DFT results

According to r²SCAN+rVV10, a surface N atom (bonded to 3 Si; 0.4 Å below the adsorbate-free surface's top heavy atom) beside reacted CHF3 (split into CHF (on N) and 2 × F (on Si)) on clean β-Si3N4(0001) slab (coverage 0.67 per nm²) (remark: the surface is metastable, as it has a lower form; other products may be lower) has a shortest N-Si bond distance of 1.69 Å and a distance from N to its farthest bonded Si neighbor of 1.94 Å.
At the r²SCAN+rVV10 level, an N atom (in H8NSi3; bonded to 3 Si) of reacted trisilylamine (split into H8NSi3 (on Cu and O) and H (on Cu)) on clean (111)-oriented Cu2O surface (coverage 0.81 per nm²) (remark: another termination may be more stable; the surface is metastable, as it has a lower form; other products may be lower) shows a shortest N-Si bond distance of 1.72 Å, a distance from N to its farthest bonded Si neighbor of 1.76 Å and a height along the surface normal, measured from the adsorbate-free slab's topmost heavy atom of 1.8 Å.
At the r²SCAN+rVV10 level, an N atom (bonded to 3 Si, and to Zn of the surface) of intact adsorbed trisilylamine on hydroxylated wurtzite ZnO(0001) (5.6 bridging OH/nm²) (coverage 0.92 per nm²) (remark: the slab has an unscreened polarization field; at best metastable, as a reacted form is lower; a bond of the surface opens) shows a shortest N-Si bond distance of 1.78 Å, a distance from N to its farthest bonded Si neighbor of 1.80 Å, an interatomic distance of the N-Zn bond (adsorbate to substrate) of 2.14 Å and a height along the surface normal, measured from the adsorbate-free slab's topmost heavy atom of 0.8 Å.
According to r²SCAN+rVV10, an N atom (in H7NSi3; bonded to 3 Si) of reacted trisilylamine (split into H8NSi3 (on Hf and O) and H (on Hf)) on bare monoclinic-phase HfO2 (001) substrate (coverage 0.95 per nm²) (remark: the surface is metastable, as it has a lower form; other products may be lower) has a shortest N-Si bond distance of 1.70 Å, a distance from N to its farthest bonded Si neighbor of 1.77 Å and a height along the surface normal, measured from the adsorbate-free slab's topmost heavy atom of 1.9 Å.